Calculated properties

YSeCl (P21/m) / HSE06 / theoretical least direct gap 3.72 eV
Si4OCl4 (Amm2) / HSE06 / theoretical least direct gap 2.03 eV